Computed values

Task: estimate the SevenNet-0 (machine-learned potential) result for a two-dimensional structure of Nb₃WTe₆S₂.
Answer: energy of mixing from W2Te3S and Nb2Te3S as such sheets -4.549 meV/atom

Q: What does LDA give for a two-dimensional structure of NbW₃Te₆S₂ (remark: doubtful: it includes the strain energy of another functional's geometry)?
A: The energy of mixing from W2Te3S and Nb2Te3S as such sheets is 9.682 meV/atom.